First-principles data

Q: What does PBEsol give for CoSb2-type RhP2?
A: The median energy of the optical transitions is 3.197 eV.

Q: What does MVS give for CdSe (#136)?
A: The median energy of the optical transitions is 6.210 eV.

Task: estimate the r²SCAN result for PbCaZnS3 (Cmcm).
Answer: median energy of the optical transitions 5.176 eV

Task: estimate the v2-sregTM result for IrP2 (#14).
Answer: median energy of the optical transitions 4.313 eV

Task: estimate the HSE06 result for Ga2Al2BP5 (#8).
Answer: median energy of the optical transitions 5.680 eV

Task: estimate the MVS result for KAlS2 (#15).
Answer: median energy of the optical transitions 8.329 eV

Task: estimate the PBEsol result for T-YTaO4.
Answer: median energy of the optical transitions 8.474 eV

Q: What does r²SCAN give for SrPbCa2Zn2S6 (Amm2)?
A: The median energy of the optical transitions is 5.797 eV.

Task: estimate the r²SCAN result for hexagonal-diamond Ge (P63/mmc).
Answer: median energy of the optical transitions 3.465 eV

Task: estimate the DD-RSH-CAM result for CsZnAgS2 (#67).
Answer: median energy of the optical transitions 7.720 eV

Q: What does evGW@r2SCAN give for Mg3BeGe4P8 (#5)?
A: The median energy of the optical transitions is 5.428 eV.

Task: estimate the DSH result for YMoN3 (C2/c).
Answer: median energy of the optical transitions 6.355 eV